Formula	Theory	Remark	Result	lab value
1L-PtTeS/1L-WSeTe	r²SCAN+rVV10 with HSE06 band edges	unreliable, as it has next to no gap	band offset CBM(PtTeS) − CBM(WSeTe) -1.580 eV	-
4H-SiC(000-1) contacted by NbH₂	r²SCAN with HSE06 band edges	this method failed its lab check	Schottky barrier to the conduction band 1.32 eV; Schottky barrier to the valence band 1.81 eV	-
rhombohedral ZnSnF₆(01-12)/cubic BN(110)	r²SCAN+rVV10	-	ideal work of separation 0.79 J m-2; shortest interatomic distance across the interface 1.45 Å; interfacial dipole energy 0.87 eV	-
Cmcm TiSi2(010) on Fm-3m Mg2Sn(111)	r²SCAN+rVV10	-	shortest interatomic distance across the interface 2.68 Å; interfacial dipole energy 1.10 eV	-
1L-MoSTe/1L-WSe₂	r²SCAN+rVV10 with HSE06 band edges	-	band offset CBM(MoSTe) − CBM(WSe₂) 0.207 eV	-
Ca5Au3 on Si(001)	DFT-r2SCAN	-	γ_int 0.00 J m-2	-
Fe(110)–ZrO₂(−111) (baddeleyite type) interface	r²SCAN+rVV10	this method failed a lab check: a work of adhesion's change between two substrates	ideal work of separation 1.67 J m-2; work of adhesion (capped at twice the metal surface energy) 1.67 J m-2; contact angle θ 114 degrees	Fe on ZrO2: work of adhesion = 1.37 J/m² (liquid metal, in Ar + H2, sessile drop contact angle)
Al₃Sc(111)–rhombohedral trifluoride-structured AlF₃(10−10) interface	r²SCAN+rVV10 with HSE06 band edges	-	Schottky barrier to the conduction band 3.14 eV	-